Calculated properties

| Formula | System | Functional | Remark | Result |
|---|---|---|---|---|
| α-cristobalite SiO2 cut along the (101) plane and hydroxylated to 4.9 Q³ Si–OH groups per nm² | etch step (*O)2SiCl2 + Cl2(g) → (*O)SiCl3 + *OCl (Cl2 breaking the Si-O back bond; once the site has reacted with 1 HCl), 1.63 nm² surface cell | HSE06-D3(BJ)//r²SCAN+rVV10 with a ωB97M-V cluster correction | r2SCAN+rVV10 missed its lab check on barriers; a lower path may exist | activation energy Ea with respect to the adsorbed reactant state 3.42 eV; transition-state energy minus the sum of the isolated reactant energies 3.08 eV; backward barrier 1.79 eV; Ea,overall (largest value of later-state energy minus earlier-state energy) 3.42 eV |
| hydrogen-terminated germanium (111) with one Ge-H bond per top-layer atom | etch step (*Ge)GeH3 → *GeH + GeH2(g) (GeH2 leaving; once the site has reacted with 2 H2), 1.25 nm² surface cell | HSE06-D3(BJ)//r²SCAN+rVV10 | r2SCAN+rVV10 missed its lab check on barriers; a lower path may exist; the products lie above the transition state; the saddle covers only part of the step | energy barrier 1.58 eV; ΔE_overall (maximum of later-state minus earlier-state energy, incl. desorption) 2.03 eV |